First-principles data

formula & symmetry & system & theory & remark & result \\
\hline
orthorhombic Zn$_{3}$TeS$_{2}$ & No. 24 & - & r²SCAN & - & static dielectric constant 17 \\
SrMgCo2Si2 & P-3m1 & - & HSE06 & doubtful & lowest optical phonon at the zone centre (negative if imaginary) 100.1 cm⁻¹ \\
In4Se3S & R3m & -1% biaxial strain in the (0001) plane & rVV10 & - & calculated band gap 0.2 eV \\
KNO2 & Cm & - & HSE06 & - & calculated band gap 4.5 eV \\
rhombohedral ZnAuNiY & No. 160 & +1.5% isotropic strain within the (0001) plane & HSE06 & - & density of states within about 0.2 eV of the Fermi level 0.459 states/eV per atom; mean Fermi velocity 6.626 10⁵ m/s; energy relative to the unstrained cell 3.892 meV/atom; mean in-plane stress, positive in tension 2.212 GPa \\
rhombohedral ZnCo$_{2}$Y & No. 160 & - & PBEsol & - & elastic constant C12 80.85 GPa; elastic constant C13 58.86 GPa; elastic constant C33 132.7 GPa; elastic constant C44 37.54 GPa; largest spin moment on one atom 1.252 μB; Poisson's ratio (Hill average) 0.298 \\
BaPdZn2 & R-3m & +3.6% biaxial strain in the (0001) plane, other dimensions held & r²SCAN & without LO-TO splitting & highest zone-center phonon frequency 137 cm⁻¹ \\
LaZrBiO6 & P312 & - & HLE17 & - & mean electron effective mass 1.17 electron masses \\
monoclinic Ca$_{6}$SeTe$_{2}$S$_{3}$ & No. 5 & - & AM05 & doubtful & mean electron effective mass 0.40 electron masses \\
ordered SnS$_{0.25}$Se$_{0.25}$Te$_{0.5}$ & R3m, #160 & biaxial ε$_∥$ = +1.2%, (11$\bar{2}$0) plane & r²SCAN & - & lattice constant a 4.365 Å; lattice constant c 44.06 Å; density 5.817 g/cm³; mean distance to the nearest neighbour 2.934 Å; shortest distance from Se to its first shell of neighbours 2.876 Å; longest distance from Se to its first shell of neighbours 3.280 Å \\
tetragonal Sr$_{2}$H$_{2}$BrI & No. 99 & - & r²SCAN & - & mean electron effective mass 0.51 electron masses \\
hexagonal PdBaO$_{3}$ & No. 186 & ε_[11$\bar{2}$0] = +2.4%, uniaxial & r²SCAN & without LO-TO splitting & highest zone-center phonon frequency 603 cm⁻¹ \\
orthorhombic Al$_{3}$P$_{2}$Sb & No. 44 & - & HSE06 & - & calculated smallest direct gap 1.310 eV \\
monoclinic AgBSe$_{2}$ & No. 12 & - & PET-OMat-S (machine-learned potential) & - & shear modulus (Hill average) 14.12 GPa; Young's modulus (Hill average) 37.96 GPa; highest zone-centre vibration of the computed cell 887.9 cm⁻¹; Poisson's ratio (Hill average) 0.344; longitudinal speed of sound in a polycrystal 3.309 km/s; transverse speed of sound in a polycrystal 1.613 km/s \\
hexagonal SnTi$_{2}$ & No. 194 & 12 GPa & LDA & - & lowest optical phonon at the zone centre (negative if imaginary) 73.95 cm⁻¹ \\
trigonal TaSn$_{2}$S$_{3}$Te$_{3}$ & No. 156 & - & r2SCAN-L & - & density of states within about 0.2 eV of the Fermi level 0.558 states/eV per atom \\
La2ZnGe & Fm-3m & - & HSE06 & - & elastic constant C44 38.21 GPa; Poisson's ratio (Hill average) 0.282; longitudinal speed of sound in a polycrystal 3.847 km/s; transverse speed of sound in a polycrystal 2.121 km/s; elastic Debye temperature 236.5 K \\
trigonal Ga$_{2}$Pd$_{2}$ScLa & No. 164 & - & HSE06 & - & calculated band gap 0.0 eV \\
ScZrRu2 & Fm-3m & - & HSE06 & - & density of states within about 0.2 eV of the Fermi level 0.339 states/eV per atom; mean Fermi velocity 8.538 10⁵ m/s \\
tetragonal Sn$_{2}$InAg & No. 123 & - & PET-MAD-S 1.6 (machine-learned potential) & - & elastic constant C44 11.03 GPa; Poisson's ratio (Hill average) 0.417; longitudinal speed of sound in a polycrystal 2.703 km/s; transverse speed of sound in a polycrystal 1.021 km/s; elastic Debye temperature 119.5 K \\
tetragonal In$_{2}$Au$_{2}$Y & No. 139 & - & PET-OMat-S (machine-learned potential) & - & lowest optical phonon at the zone centre (negative if imaginary) 32.92 cm⁻¹ \\
orthorhombic Ca$_{3}$SeSiC$_{2}$ & No. 65 & - & r²SCAN & - & formation energy -0.4 eV per atom \\
hexagonal Ga$_{2}$TeSe & No. 187 & ε_[11$\bar{2}$0] = -1.2%, uniaxial & r2SCAN+D3(BJ) & - & volume 27 Å³ per atom \\
Pb4GeSn3 & Amm2 & -2.4% biaxial strain in the (010) plane, other dimensions held & PET-MAD-S 1.6 (machine-learned potential) & - & lowest optical phonon at the zone centre (negative if imaginary) 13.57 cm⁻¹ \\